the reaction Al(Me-amd)(CH3)* → Al(Me-amd)* + CH3* on Ru(10-11), Me-amd: N,N'-dimethylacetamidinate by optB88-vdW//rev-vdW-DF2 (remark: this method puts whole depositions too far uphill) -> reaction energy with each species adsorbed separately -0.16 eV
clean Mo(110), reaction [C6H17N2Si]* + Mo(PhEt)2 → [C6H17N2Si]Mo(PhEt)* + PhEt (Mo(PhEt)2 = bis(ethylbenzene)molybdenum) at a full inhibitor layer of bis(dimethylamino)dimethylsilane (bound by SiMe2(NMe2)2 → SiC6H17N2* + ½ H2; 2.0 per nm²), 1.54 nm² surface unit cell by r2SCAN+rVV10 (remark: not checked against measurements; a structure isn't fully relaxed) -> ΔE_rxn (separated reactants → separated products) 2.33 eV